DFT results

compound & case & functional & remark & ⁶⁷Zn quadrupole coupling constant (C_Q) [MHz] & electric field gradient asymmetry parameter \\
\hline
InGaZnO4 in a low-density amorphous state at 5.24 g/cm³ & Zn atom (bonded to 4 O; 2.97 Å from the defect) at an O vacancy holding two H (charge +2; as one H on metal and a hydroxyl; the missing O was bonded to 1 In, 1 Ga and 1 Zn; nearest metals Ga at 1.6 Å, Zn at 2.0 Å, Zn at 3.0 Å, In at 3.0 Å and In at 3.6 Å) & r²SCAN & such values missed their lab check; a learned potential made the glass & 28.9 & 0.68 \\